Calculations on a full inhibitor layer of ethanol (bound by EtOH + OH* → C2H5O* + H2O) on a-WO₃ with 4.1 OH/nm² (W native oxide model) (1.46 nm² cell, 3.4 molecules per nm²) with r2SCAN+rVV10 (remark: another form might fill its gaps; one patch of a glass that a learned potential made; this layer may not form) yield an average O-W distance in the surface bonds of 1.87 Å, a mean net Bader charge of the largest adsorbed fragment per molecule of -0.44 e and a μ_cell(inhibited) − μ_cell(uninhibited), positive for the positive end outward of 1.05 e Å.